{"formula": "substrate-free HfO2 film with a thickness of 6 cation layers, cut parallel to the (010) plane of the polar Pca21 crystal", "case": "c as the polar axis, biaxial strain of +3%, no adsorbates", "xc": "r2SCAN+rVV10", "remark": "not checked against measurements", "energy of the equally strained crystal that it was cut from relative to the bulk monoclinic (P21/c) phase without strain [meV per cation]": 117.7}
{"formula": "a free-standing (111) film of 5 cation layers cut from polar orthorhombic (Pca21) ZrO2", "case": "polar axis c, at +3% biaxial strain, bare", "xc": "r2SCAN on r2SCAN+rVV10 geometries", "remark": "not checked against measurements", "energy of the equally strained crystal that it was cut from relative to the bulk monoclinic (P21/c) phase without strain [meV per cation]": 98.3, "vacuum level at the polarization's positive face minus that at its negative face [eV]": -0.38}